Task: estimate the r2SCAN result for a neutral Te monovacancy (site 1 of 4) in Pb4SnSeTe4 (I4mm) (30-site supercell, all Δμ = 0 relative to the elemental phases).
Answer: energy of formation 2.4 eV

Q: What does r2SCAN give for a neutral Mo monovacancy in Ta3W4Mo (R3) (32-site supercell, all Δμ = 0 relative to the elemental phases)?
A: The energy of formation is 3.7 eV.

Q: What does PET-OMAD-S (machine-learned potential) give for a neutral Pt-on-Se antisite defect (site 1 of 4) in TaPt3Se8 (P-3m1) (36-site supercell, all Δμ = 0 relative to the elemental phases) (remark: doubtful: it includes the strain energy of another functional's geometry)?
A: The energy of formation is 1.9 eV.

Task: estimate the PBEsol result for a neutral vanadium-on-Fe antisite defect in VFeSb (P63/mmc) (36-site supercell, all Δμ = 0 relative to the elemental phases) (remark: doubtful).
Answer: energy of formation 0.2 eV

Q: What does r2SCAN+SOC give for a neutral La vacancy (14-fold site) in La3Pd (Cmcm) (24-atom cell, Pd-rich) (remark: doubtful: it includes the strain energy of another functional's geometry)?
A: The energy of formation is 1.1 eV.

Task: estimate the r2SCAN result for a neutral Mg-on-Ag antisite (site 4 of 5) in Ba2MgAg7 (P-4m2) (30-atom cell, from the pure elements).
Answer: energy of formation 0.0 eV

Task: estimate the PBEsol result for a neutral Ga interstitial in ScZnGa5 (P4/mmm) (28-atom cell, from the pure elements).
Answer: energy of formation 0.7 eV

Q: What does HSE06 give for a neutral Ga vacancy (next to 3 Ga, 3 Hf and 8 Pd) in HfPd3Ga2 (P-3m1) (36-atom cell, from the pure elements) (remark: doubtful: it includes the strain energy of another functional's geometry)?
A: The energy of formation is 1.5 eV.